Within transition-state theory on PBE0-D3(BJ), the gas-phase reaction RuCpEt(CO)2 + H2 → RuCpH(CO)2 + C2H6 (remark: not checked against measurements; oxidative addition wasn't searched) is found to have a log10 of the rate per molecule in s⁻¹ under 100 Pa of the co-reactant (200 °C) of -16.0, a log10 of the rate per molecule in s⁻¹ under 100 Pa of the co-reactant (300 °C) of -12.5 and a log10 of the rate per molecule in s⁻¹ under 100 Pa of the co-reactant (400 °C) of -10.0.
the gas-phase reaction Ta(NMe2)5 + H2S → Ta(NMe2)4(SH) + HNMe2 was studied in transition-state theory on r2SCAN-D4//PBE0-D3(BJ) (remark: not checked against measurements; the barrier from the reactants' complex may be much higher), where its log10 of the rate per molecule in s⁻¹ under 100 Pa of the co-reactant (200 °C) equals 1.0, its log10 of the rate per molecule in s⁻¹ under 100 Pa of the co-reactant (300 °C) equals 1.1 and its log10 of the rate per molecule in s⁻¹ under 100 Pa of the co-reactant (400 °C) equals 1.2.
the gas-phase reaction Al(iPr)3 + NH3 → Al(iPr)2(NH2) + C3H8 was studied in transition-state theory on r2SCAN-D4//PBE0-D3(BJ) (remark: not checked against measurements; the barrier from the reactants' complex may be much higher), where its log10 of the rate per molecule in s⁻¹ under 100 Pa of the co-reactant (200 °C) equals 3.3, its log10 of the rate per molecule in s⁻¹ under 100 Pa of the co-reactant (300 °C) equals 3.0 and its log10 of the rate per molecule in s⁻¹ under 100 Pa of the co-reactant (400 °C) equals 2.9.
Within transition-state theory on ωB97M(2)//PBE0-D3(BJ), the gas-phase reaction GeCl4 + H2O → GeCl3(OH) + HCl (remark: not checked against measurements; the barrier from the reactants' complex may be much higher) is found to have a log10 of the rate per molecule in s⁻¹ under 100 Pa of the co-reactant (200 °C) of -7.8, a log10 of the rate per molecule in s⁻¹ under 100 Pa of the co-reactant (300 °C) of -5.9 and a log10 of the rate per molecule in s⁻¹ under 100 Pa of the co-reactant (400 °C) of -4.5.
the gas-phase reaction WCl5 + H2O → WCl4(OH) + HCl was studied in transition-state theory on ωB97M-V//PBE0-D3(BJ) (remark: not checked against measurements; spin-orbit coupling is treated only roughly; the barrier from the reactants' complex may be much higher), where its log10 of the rate per molecule in s⁻¹ under 100 Pa of the co-reactant (200 °C) equals 1.3, its log10 of the rate per molecule in s⁻¹ under 100 Pa of the co-reactant (300 °C) equals 1.6 and its log10 of the rate per molecule in s⁻¹ under 100 Pa of the co-reactant (400 °C) equals 1.8.
Within transition-state theory on ωB97M(2)//PBE0-D3(BJ), the gas-phase reaction Ta(OMe)5 + H2 → TaH(OMe)4 + MeOH (remark: not checked against measurements; the saddle lies below the separated products) is found to have a log10 of the rate per molecule in s⁻¹ under 100 Pa of the co-reactant (200 °C) of -8.7, a log10 of the rate per molecule in s⁻¹ under 100 Pa of the co-reactant (300 °C) of -6.6 and a log10 of the rate per molecule in s⁻¹ under 100 Pa of the co-reactant (400 °C) of -5.2.
the gas-phase reaction BiI3 + H2O → BiI2(OH) + HI was studied in transition-state theory on ωB97M-V (remark: not checked against measurements; the saddle lies below the separated products; the barrier from the reactants' complex may be much higher), where its log10 of the rate per molecule in s⁻¹ under 100 Pa of the co-reactant (200 °C) equals -5.8, its log10 of the rate per molecule in s⁻¹ under 100 Pa of the co-reactant (300 °C) equals -4.2 and its log10 of the rate per molecule in s⁻¹ under 100 Pa of the co-reactant (400 °C) equals -3.1.
Within transition-state theory on r2SCAN-D4//PBE0-D3(BJ), the gas-phase reaction Sc(OEt)3 + H2O → Sc(OH)(OEt)2 + EtOH (remark: not checked against measurements; the saddle lies below the separated products; the reactants first form a complex; the barrier from the reactants' complex may be much higher; at the collision or kT/h limit) is found to have a log10 of the rate per molecule in s⁻¹ under 100 Pa of the co-reactant (400 °C) of 6.9.